Calculated properties

SiO2 (001) (P41212) covered by cubic RbCaF3 (100) by r²SCAN+rVV10 -> smallest cross-interface atomic separation 1.61 Å